LDA run on In3AlAs2Bi2 in Cm (remark: doubtful: it includes the strain energy of another functional's geometry) finished: formation energy = -0.06 eV/atom
r2SCAN run on CdHg6Se3Te4 in R3m finished: formation energy = -0.25 eV/atom